Formula, Symmetry, Method, Result
alpha-Mn₂GeO₄, -, r²SCAN+U, "largest atomic magnetic moment 4.26 μ_B; saturation magnetisation μ_0M_s 0.00 T; lowest energy among non-FM spin configurations, referenced to FM -21 meV per magnetic atom"
tetragonal Mn-Co-Ga compound MnCo₃Ga₄, "P4/mmm, No. 123", r2SCAN, "largest atomic magnetic moment 3.19 μ_B; saturation magnetisation μ_0M_s 0.26 T; magnitude of the spin polarisation P at the Fermi energy 18 %; lowest energy among non-FM spin configurations, referenced to FM 11 meV per magnetic atom"
tetragonal europium molybdenum oxide EuMoO₄, "I4₁/a, No. 88", r²SCAN+U+rVV10, "largest atomic magnetic moment 6.45 μ_B; saturation magnetisation μ_0M_s 1.01 T; magnitude of the spin polarisation P at the Fermi energy 100 %; lowest energy among non-FM spin configurations, referenced to FM 11 meV per magnetic atom"
trigonal barium magnesium ruthenium oxide Ba₇MgRu₁₆O₄₈, "P31m, No. 157", r2SCAN, "largest atomic magnetic moment 1.39 μ_B; saturation magnetisation μ_0M_s 0.00 T; lowest energy among non-FM spin configurations, referenced to FM -242 meV per magnetic atom"